Computed values

Hf2Ti2BiSb (space group I4mm)
functional: HSE06
remark: without LO-TO splitting
highest zone-center phonon: 301 cm-1